Dissolved La in NiSi2 (Fm-3m) (rich limits set by the pure elements or spontaneous vacancies, ignoring other compounds) was studied in r²SCAN (remark: this method missed its lab check; this route is in doubt), where its equilibrium activation energy Q for diffusion via Si vacancies in the Ni-rich limit, measured from its lowest-energy site equals -1.01 eV and its equilibrium activation energy for diffusion by the Si vacancy mechanism, relative to its most stable site (Si-rich limit) equals -0.84 eV.